First-principles data

| Crystal | Symmetry | Case | Functional | Remark | Result |
|---|---|---|---|---|---|
| wurtzite AlN | P63mc | Be on Al's site next to Hf on Al's site, charge -1, spin 1/2, about C1 symmetry, nucleus: Al with 4 N at 1.87 to 1.90 Å, 3.35 Å from the atom with the most spin | HSE06 | - | quadrupole coupling constant CQ(²⁷Al) 2.51 MHz; asymmetry of the EFG tensor 0.87; spin density integrated over the atom's Voronoi cell 0.013 electrons; l = 0 projected spin population in the atom's PAW sphere 0.004 electrons; integrated p spin density inside the atomic PAW sphere 0.005 electrons; d-projected spin magnetization within the atom's PAW sphere 0.001 electrons |
| clean Ir(111) surface | - | band of the symmetric C-H stretch of CH3 bonded to C (one mode per cell) at the reacting site after the step Ru(EtCp)2 → C14H17Ru* + H* (Ru(EtCp)2 dissociates at a C-H bond of an ethyl's CH3), lateral cell size 1.0 nm² | r²SCAN+rVV10 | the product may have lower forms | average length of the bonds undergoing the stretching vibration 1.095 angstrom; bond-projected interatomic force constant in Cartesian coordinates 29.4 eV/Å² |
| 4H-SiC | P63mc | vanadium (V, which isn't a vacancy) on Si's site next to a vacancy of Si, 4H polytype, charge -1, spin 1, on the hexagonal site of Si and the quasi-cubic site of Si, about Cs symmetry, nucleus: C with 3 Si at 1.84 Å, with the most spin | HSE06 | - | ¹³C isotropic hyperfine parameter a_iso 66.8 MHz; ¹³C anisotropic hyperfine parameter b (A∥ = a + 2b) 26.4 MHz; spin density integrated over the atom's Voronoi cell 0.605 electrons; l = 0 projected spin population in the atom's PAW sphere 0.029 electrons; integrated p spin density inside the atomic PAW sphere 0.301 electrons |
| a-GaZnO (Ga:Zn = 1:1) | - | O atom (bonded to 1 Ga and 3 Zn; to 1 Ga and 2 Zn without the defect; 2.97 Å from the defect) at interstitial H (charge -1; as H on metal; nearest metals Zn at 1.6 Å, Zn at 1.8 Å, Ga at 3.1 Å, Ga at 3.2 Å and Zn at 3.3 Å) | r2SCAN | not checked against measurements; a learned potential made the glass; usually not the lowest form at this charge; without the cell's charged background, about 0.2 eV higher per unit of positive charge; with the core hole its sign may differ | O 1s binding energy shift without final-state effects, relative to the O average in the defect-free film -0.23 eV; initial-state O 1s core-level shift (CLS) from the same atom's binding energy in the pristine structure 0.34 eV |
| the reaction Si2H6* → 2 SiH3* on Si-terminated tetragonal MoSi2(112) precovered with 3.6 (Cp) per nm² | - | 1.65 nm² cell | harmonic transition-state theory on r²SCAN+rVV10//rev-vdW-DF2 | the same calculation in rev-vdW-DF2 missed its lab check on clean surfaces' barriers; the layer rearranges into a higher form than its reference, and a lower one may exist; the barrier may be too high, as the path starts above the reactants' lowest state; the search may have missed a lower arrangement of the layer | log10(k_rev/s⁻¹) at 300 °C, per site at unit coverages -4.9 |
| Ta/Nb(110) (single adatom) | - | - | r²SCAN+rVV10 | this method missed its lab check on barriers | hopping barrier along the easiest diffusion direction 0.414 eV |
| amorphous 1:1:2 indium-gallium-zinc oxide | - | Zn atom (neighbours O at 1.93, 1.97 and 2.01 Å; H at 1.65 Å; nearest metal Zn at 2.77 Å; 1.65 Å from the defect) at interstitial H (charge -1; as H on metal; nearest metals Zn at 1.6 Å, Ga at 1.7 Å, Ga at 3.5 Å, In at 3.5 Å and In at 3.6 Å) | HSE06 ΔSCF on r²SCAN geometries | not checked against measurements; a learned potential made the glass; usually not the lowest form at this charge; without the cell's charged background, about 0.2 eV higher per unit of positive charge | ΔEB(Zn 2p) with respect to the pristine-film Zn average -0.13 eV |
| Sn-doped InN (P63mc, 2.78% of In sites substituted, 8.9×10²⁰ cm⁻³) | - | neutral dopants in a periodic supercell, undoped r2SCAN lattice parameters, without SOC | HSE06 on r²SCAN geometries | this method missed its lab check | Fermi energy measured from the top of the valence band 2.143 eV; upward shift of the absorption onset energy 1.653 eV; electron effective mass from the plasma frequency 0.380 m_0; bare plasma frequency ωp 1.80 eV |
| As in bcc Mo at the Σ = 3 symmetric tilt boundary, GB plane (111), rotation axis [1-10] | - | one solute per 0.69 nm² of boundary area | PBEsol | only its sign in r2SCAN was checked against measurements | Rice-Wang embrittlement energy per solute atom, signed negative for embrittlers and positive for cohesion enhancers, solute not redistributed after cleavage -0.32 eV |
| freestanding HfO2 membrane with (100) faces and 6 cation layers, derived from the polar oIII polymorph (Pca2_1) | - | polar axis c, 1×2 cell, bare, doped with 1 N for O and 1 F for O per 51 Å² cell, dopants in the second cation layer | r²SCAN+rVV10 | not checked against measurements; the doped film is only metastable | dopant-induced mean bond-vector change of cation layer 1 (layers counted from the face near the dopants) 0.09 angstrom; dopant-induced mean bond-vector change of cation layer 2 (layers counted from the face near the dopants) 0.10 angstrom; dopant-induced mean bond-vector change of cation layer 3 (layers counted from the face near the dopants) 0.06 angstrom; dopant-induced mean bond-vector change of cation layer 4 (layers counted from the face near the dopants) 0.02 angstrom; dopant-induced mean bond-vector change of cation layer 5 (layers counted from the face near the dopants) 0.01 angstrom; dopant-induced mean bond-vector change of cation layer 6 (layers counted from the face near the dopants) 0.00 angstrom |
| the gas-phase protolysis TaCp(CO)4 + HBr → TaBr(CO)4 + CpH | - | - | transition-state theory with Eckart tunneling on PBE0-D3(BJ)//ωB97X-D3(BJ) | the same calculation in ωB97M-V missed its lab check on rates | log10 k at 100 °C (high-pressure limit, k in cm³ molecule⁻¹ s⁻¹) -32.4; log10 k at 200 °C (high-pressure limit, k in cm³ molecule⁻¹ s⁻¹) -28.5; log10 k at 300 °C (high-pressure limit, k in cm³ molecule⁻¹ s⁻¹) -25.9; log10 k at 400 °C (high-pressure limit, k in cm³ molecule⁻¹ s⁻¹) -24.0 |
| AlCl on Al-terminated NiAl(100) | - | - | rev-vdW-DF2 | this method missed its lab check | chemisorption or physisorption energy (negative if bound) -2.64 eV; E_form (ref. Al(s), HCl(g), H2(g)) -2.25 eV |
| the gas-phase dissociative ionization e⁻ + Sc(NEtMe)2(OH) → Sc(NEtMe)2⁺ (rearranged) + OH + 2 e⁻ | - | - | PBE0-D3(BJ)//ωB97X-D3(BJ) | not checked against measurements | thermodynamic threshold energy at 0 K 10.18 eV |
| AlN, layered hexagonal, buckling suppressed by constraint, cation-site dopants Li (4.17%) and P (4.17%) | - | no applied stress, one SQS realization with cell contents Al44Li2P2N48 | r²SCAN+rVV10 | not checked against measurements | relative energy with respect to the wurtzite phase 220.9 meV per formula unit |
| amorphous Ga2O3 | - | Ga atom (bonded to 4 O; 3.05 Å from the defect) at an O vacancy holding one H (charge -1; as H on metal; the missing O was bonded to 3 Ga; nearest metals Ga at 1.9 Å, Ga at 2.0 Å, Ga at 2.2 Å, Ga at 3.0 Å and Ga at 3.2 Å) | HSE06 on r²SCAN geometries | such values missed their lab check; a learned potential made the glass; metals trap two of the electrons | NQCC C_Q for Ga-71 -20.6 MHz |
| H-covered Ge(111) with one adatom bound to each topmost Ge | - | etch step (*Ge)GeH2(OH) + HCl(g) → *GeH + GeH2Cl(OH)(g) (HCl breaking the last Ge-Ge back bond), periodic slab with a lateral area of 1.25 nm² | HSE06-D3(BJ)//r²SCAN+rVV10 with a CCSD(T) cluster correction | r2SCAN+rVV10 missed its lab check on barriers | barrier height ΔE‡ above the adsorbed pre-reaction complex 1.89 eV; energy of the transition state with respect to the infinitely separated reactants 1.54 eV; reverse barrier height measured from the adsorbed product state 1.91 eV |